## LiTlS (space group P4/nmm), interstitial Li
hybrid DFT (HSE06) results
transition level above valence band (+1/0): 1.51 eV
transition level below conduction band (+1/0): 0.00 eV

## hexagonal MnSb, (0001) face, terminated by half a plane of Mn, with Sb beneath
DFT (r2SCAN) results
moment within spheres of topmost atoms (Mn): 4.20 μB

## Ge, N-Bi pair (N_Ge–Bi_Ge)
hybrid DFT (HSE06) results
binding energy (positive if they attract) (Fermi level at the valence band's top): 0.71 eV
binding energy (positive if they attract) (Fermi level at mid-gap): 1.39 eV
binding energy (positive if they attract) (Fermi level at the conduction band's bottom): 1.40 eV
binding energy (positive if they attract) (between neutral defects): 1.77 eV

## Y₂ZnO₄ (space group C2/m, monoclinic), Y on the Zn site, in the growth that favours it most
r²SCAN with HSE06 band edges results
formation energy with Fermi level in mid gap: 0.84 eV

## GdY₇O₁₂ (space group I2₁2₁2₁, orthorhombic), neutral O vacancy, site 8d at 0.13 0.1 0.14, O-rich
DFT (r2SCAN) results
unrelaxed formation energy: 7.08 eV
change of net moment: 0.0 μB

## AlN, substitutional Mg impurity at the Al site
r²SCAN with HSE06 band edges results
remark: further charges may be stable
unpaired electrons (charge 0): 1
unpaired electrons (charge -1): 0.00

## CaAg₂IrF₈ (space group P2/m, monoclinic), (10-1) face, terminated by 2 F, with F beneath
DFT (r2SCAN) results
surface energy: 0.13 J/m²

## ordered ZnTe₀.₅Se₀.₅ (space group Cm, monoclinic), Se interstitial, in the growth that favours it most
r²SCAN+rVV10 with HSE06 band edges results
formation energy with Fermi level at valence band top (charge +2): 2.31 eV
formation energy with Fermi level at valence band top (charge +1): 2.65 eV
formation energy with Fermi level at valence band top (charge 0): 2.74 eV
formation energy with Fermi level at valence band top (charge -1): 5.01 eV
formation energy with Fermi level at valence band top (charge -2): 6.92 eV

## AgHfO(PO₄) (space group C2/c, monoclinic), (110) face, terminated by Ag (out of AgP), with O, P (out of AgP) and O beneath, from the bulk band edges
DFT (r2SCAN) results
ionization potential: 6.31 eV

## HfS₃ (space group P2₁/m, monoclinic), substitutional P impurity at the S site, site 2e at 0.03 0.25 0.83
DD-RSH-CAM results
transition level above valence band (0/-1): 1.43 eV
transition level below conduction band (0/-1): 0.82 eV

## Fe₂(SO₄)₃ (space group R-3, rhombohedral), (0001) face, Fe-terminated, with 3 O beneath, from the bulk band edges
r²SCAN+U results
ionization potential: 8.27 eV

## Sr₆HfO₈ (space group Fm-3m, cubic), (210) face, O-terminated, with Sr₂HfO₂ beneath, from the bulk band edges
DFT (r2SCAN) results
electron affinity: 0.77 eV